CH3C(O)CHC(CH2)O* on Mo(321) / rev-vdW-DF2 / Bader net charge Q_ads: -1.86 e / work function change upon adsorption at one adsorbate per 1.11 nm²: -0.17 eV / highest adsorbate normal-mode frequency (harmonic approximation): 3041 cm⁻¹
ZrCl4 on the Si(100)-(2×1):H surface, one H on every dimer atom, intact molecule, surface coverage 0.85 nm^-2 / r2SCAN+rVV10 / sum of the net atomic Bader charges over the adsorbate: -0.05 e / VL shift upon adsorption: 0.40 eV
C(CHC)CCCHCHCH ring adsorbed on Ru(10-11) / rev-vdW-DF2 / Bader net charge Q_ads: -1.27 e / work function change upon adsorption at one adsorbate per 0.93 nm²: -0.76 eV / highest adsorbate normal-mode frequency (harmonic approximation): 3074 cm⁻¹
CHNH adsorbed on Si-terminated tetragonal MoSi2(112) / rev-vdW-DF2 / Bader net charge Q_ads: -1.52 e / work function change upon adsorption at one adsorbate per 1.24 nm²: -0.28 eV / highest adsorbate normal-mode frequency (harmonic approximation): 3397 cm⁻¹
H2S adsorbed on low-cristobalite SiO2(101) with a surface NH2 density of 4.9 nm⁻², intact molecule, surface coverage 0.61 nm^-2 / r2SCAN+rVV10 (remark: the surface is metastable, as it has a lower form) / sum of the net atomic Bader charges over the adsorbate: -0.02 e / VL shift upon adsorption: 0.35 eV
adsorbed H2 on Rh(111) with preadsorbed O at 7.9 atoms/nm², slab cell with a surface area of 1.01 nm² / rev-vdW-DF2 / Bader net charge Q_ads: 0.00 e / ΔΦ_ads: -0.02 eV / highest adsorbate normal-mode frequency (harmonic approximation): 4276 cm⁻¹
PMe3 adsorbed on hydroxylated α-Al2O3(0001), with 15.3 bridging OH per nm², coverage 0.73 per nm², intact / r2SCAN+rVV10 / sum of the net atomic Bader charges over the adsorbate: 0.05 e / VL shift upon adsorption: 0.04 eV
COH* on Cu(111) / rev-vdW-DF2 / Bader net charge Q_ads: -0.34 e / work function change upon adsorption at one adsorbate per 0.9 nm²: -0.44 eV / highest adsorbate normal-mode frequency (harmonic approximation): 3527 cm⁻¹
ZrCl4 on GaN(0001) with 75% of top Ga sites capped by OH and 25% by H2O, intact molecule, surface coverage 0.95 nm^-2 / r2SCAN+rVV10 (remark: partly dissociated, with a bond stretched by over 18%; the slab has an unscreened polarization field; the surface is metastable, as it has a lower form; at best metastable, as a reacted form is lower in r2SCAN+rVV10) / sum of the net atomic Bader charges over the adsorbate: -0.06 e / VL shift upon adsorption: 1.88 eV
atomic Ta adsorbed on Si-terminated TaSi2(10-12) / rev-vdW-DF2 / Bader net charge Q_ads: 0.60 e / work function change upon adsorption at one adsorbate per 1.53 nm²: -0.37 eV / highest adsorbate normal-mode frequency (harmonic approximation): 158 cm⁻¹
SiMe3(OMe) adsorbed on bare TiN(100), intact molecule, surface coverage 0.86 nm^-2 / r2SCAN+rVV10 / sum of the net atomic Bader charges over the adsorbate: -0.07 e / change in work function on adsorption (ΔΦ): -0.68 eV
OH adsorbed on fluorinated anatase TiO2(101), with 5.2 terminal F and 5.2 bridging F per nm², intact molecule, surface coverage 0.86 nm^-2 / r2SCAN+rVV10 / sum of the net atomic Bader charges over the adsorbate: -0.06 e / VL shift upon adsorption: -0.42 eV / absolute Hirshfeld spin moment of the adsorbate: 0.76 μ_B
HF adsorbed on fluorinated MgO(111), with 13.1 bridging F per nm², coverage 1.09 per nm², intact / r2SCAN+rVV10 / sum of the net atomic Bader charges over the adsorbate: -0.01 e / VL shift upon adsorption: 0.64 eV
chain-C6 adsorbed on Al-terminated Al3Ti(110), chain-C6: a chain of bare carbon atoms / rev-vdW-DF2 / Bader net charge Q_ads: -5.11 e / work function change upon adsorption at one adsorbate per 1.4 nm²: -0.09 eV / highest adsorbate normal-mode frequency (harmonic approximation): 1757 cm⁻¹
Al(N(CH3)2)F surface species on Al3Ta(110) cut so that Al forms the outermost layer / rev-vdW-DF2 / Bader net charge Q_ads: -0.34 e / work function change upon adsorption at one adsorbate per 1.4 nm²: -0.13 eV / highest adsorbate normal-mode frequency (harmonic approximation): 2976 cm⁻¹
adsorption of WF6 on Ta-terminated θ-TaN(0001) (bare), intact molecule, surface coverage 1.12 nm^-2 / r2SCAN+rVV10 (remark: the surface is metastable, as it has a lower form; at best metastable, as a reacted form is lower in r2SCAN+rVV10) / sum of the net atomic Bader charges over the adsorbate: -1.53 e / change in work function on adsorption (ΔΦ): 0.62 eV
Ti(N(CH3)2)Cp adsorbed on Si-terminated C49-TiSi2(021) (axes a < c < b) / rev-vdW-DF2 (remark: some starts fell apart, so it may be short-lived) / Bader net charge Q_ads: 0.14 e / work function change upon adsorption at one adsorbate per 1.36 nm²: -0.94 eV / highest adsorbate normal-mode frequency (harmonic approximation): 3171 cm⁻¹
octafluorocyclobutane adsorbed on β-Si3N4(0001) with 6.0 F and 6.0 NH per nm², intact molecule, surface coverage 0.67 nm^-2 / r2SCAN+rVV10 / sum of the net atomic Bader charges over the adsorbate: -0.01 e / VL shift upon adsorption: -0.12 eV
WOCl4 on Ir(111) precovered with 0.25 ML O in fcc sites, (2×2) cell, intact molecule, surface coverage 0.98 nm^-2 / r2SCAN+rVV10 (remark: partly dissociated, with a bond stretched by over 18%; at best metastable, as a reacted form is lower in r2SCAN+rVV10; a bond of the surface opens) / sum of the net atomic Bader charges over the adsorbate: 0.04 e / change in work function on adsorption (ΔΦ): 0.66 eV
trisilylamine adsorbed on fluorinated wurtzite ZnO(10-10), with 11.9 F per nm², intact molecule, surface coverage 0.75 nm^-2 / r2SCAN+rVV10 (remark: the surface is metastable, as it has a lower form; a bond of the surface opens) / sum of the net atomic Bader charges over the adsorbate: 0.17 e / VL shift upon adsorption: -1.11 eV
tricarbonyl(2,3-dimethylbutadiene)ruthenium adsorbed on amorphous HfO2 with 6.7 OH per nm², intact molecule, surface coverage 0.84 nm^-2 / r2SCAN+rVV10 (remark: one small patch, and a learned potential made the glass) / sum of the net atomic Bader charges over the adsorbate: -0.02 e / VL shift upon adsorption: 0.11 eV
Co(tmeda) adsorbed on Si-terminated CoSi2(111) precovered with 2.7 Co per nm², 1.12 nm² cell, tmeda: tetramethylethylenediamine / rev-vdW-DF2 / Bader net charge Q_ads: 0.04 e / ΔΦ_ads: -1.66 eV / highest adsorbate normal-mode frequency (harmonic approximation): 3048 cm⁻¹
Si-terminated NiSi2(111) slab carrying adsorbed Ni(CH3CH(CH3)NCHCNCH(CH3)CH3) / rev-vdW-DF2 / Bader net charge Q_ads: -1.24 e / work function change upon adsorption at one adsorbate per 1.54 nm²: -0.89 eV / highest adsorbate normal-mode frequency (harmonic approximation): 3029 cm⁻¹
SiMe3Cl adsorbed on fluorinated rutile SnO2(110), with 4.7 terminal F and 4.7 bridging F per nm², coverage 0.78 per nm², intact / r2SCAN+rVV10 / sum of the net atomic Bader charges over the adsorbate: 0.11 e / VL shift upon adsorption: -0.73 eV